[PBEsol] SnSi5 (P3m1): bulk modulus = 79 GPa
[PW91] MoS2, 2D sheet, +0.75% uniaxial strain along the shortest lattice vector: lowest optical phonon at the zone centre (negative if imaginary) = 273.3 cm⁻¹
[PBE] Hf2Zr4C3N3 (C2/m), +1.2% biaxial strain in the (100) plane: longest distance from Zr to its first shell of neighbours = 2.370 Å, strain normal to the (100) plane = -0.616 %
[MACE-MPA-0 (machine-learned potential)] WHfSi4 (Cmmm): shear modulus (Hill average) = 119.9 GPa, Young's modulus (Hill average) = 292.1 GPa, Poisson's ratio (Hill average) = 0.218, longitudinal speed of sound in a polycrystal = 6.067 km/s, transverse speed of sound in a polycrystal = 3.642 km/s, elastic Debye temperature = 491.5 K
[r²SCAN+rVV10] GeVCSn (R3m): density of states within about 0.2 eV of the Fermi level = 0.502 states/eV per atom, mean Fermi velocity = 5.897 10⁵ m/s
[GFN1-xTB (tight binding)] Si5C3Ge2 (Imm2), +2% axial strain in the [001] direction (remark: doubtful: it relaxed to a cell whose proportions differ from the given one's by over 8%): density of states within about 0.2 eV of the Fermi level = 0.063 states/eV per atom, energy relative to the unstrained cell = 2.509 meV/atom, uniaxial stress, positive in tension = 2.656 GPa
[LDA] Ti2GeSi (P4/mmm), at 8 GPa: density of states within about 0.2 eV of the Fermi level = 0.558 states/eV per atom, mean Fermi velocity = 4.511 10⁵ m/s
[PBEsol+SOC] MoW2 (Fmmm): density of states within about 0.2 eV of the Fermi level = 0.511 states/eV per atom, mean Fermi velocity = 6.966 10⁵ m/s